formula, space group, case, functional, remark, result
SnCoF6, "R-3, no. 148", -, HSE06, -, calculated energy band gap 4.15 eV
CoFeTiSi, "F-43m, no. 216", "+1.5% biaxial strain in (001), no Poisson relaxation", r2SCAN, without LO-TO splitting, highest phonon wavenumber at q = 0 (without LO–TO splitting) 329 cm⁻¹
Cu2AlGaCl8, C2, -, Hartree-Fock, doubtful: it relaxed to a cell whose proportions differ from the given one's by over 8%, volume per atom 35.5 Å³ per atom
In2HgTe2Se2, "P2, no. 3", -, HSE06, -, calculated energy band gap 1.17 eV
SnTe2, "P-3m1, no. 164", -, LDA, -, volume per atom 29.3 Å³ per atom
HfAuSn, F-43m, -, PET-OMat-S (machine-learned potential), -, lowest ω_opt(Γ) (< 0 if imaginary) 117.5 cm⁻¹
VNbO5, "Pmn21, no. 31", "+2.4% biaxial strain in (001), no Poisson relaxation", r2SCAN, -, mean nearest-neighbour (NN) spacing 1.767 Å; d_min(V–first shell) 1.579 Å; maximum first-shell bond length around vanadium 1.752 Å
ZrCu2Ge, P63/mmc, -, PBEsol, -, C33 243.2 GPa; C44 70.96 GPa; Poisson's ratio from the Hill-averaged bulk and shear moduli 0.337; vL (polycrystal) 5.181 km s⁻¹; isotropic aggregate VS 2.568 km s⁻¹; θD from elastic constants 349.1 K
AuLaS2, "Pmma, no. 51", -, PBEsol, -, volume per atom 24.3 Å³ per atom
AsPO2F6, P-1, at 8 GPa, rVV10, -, lowest ω_opt(Γ) (< 0 if imaginary) 64.51 cm⁻¹
ordered Ga0.5Al0.5Sb, "P3m1, no. 156", "under uniaxial strain of +2% in the [0001] direction, other dimensions fixed", TASK, -, calculated energy band gap 0.85 eV
SnAlIr4Sr4Si2, "I4mm, no. 107", -, HSE06, -, vL (polycrystal) 3.279 km s⁻¹; isotropic aggregate VS 2.063 km s⁻¹; θD from elastic constants 233.9 K